Computed values

HSE gives ordered Mg₀.₂₅Cd₀.₇₅Te in P-43m a calculated min. direct gap of 1.93 eV and a volumetric mass density of 5.19 g/cc.
HSE predicts that Cu3 Ga1 Ge1 Mg1 O6 in C2 has a calculated min. direct gap of 2.56 eV and a calculated SOC-corrected band gap of 2.55 eV.